DFT results

We ran PBE on C4 Nb1 Si2 Ta1 in P-42m (remark: doubtful: it includes the strain energy of another functional's geometry) and found that its excess enthalpy over a mechanical mixture of P-4m2 NbSiC2 and P-4m2 TaSiC2 is -0.696 meV per atom.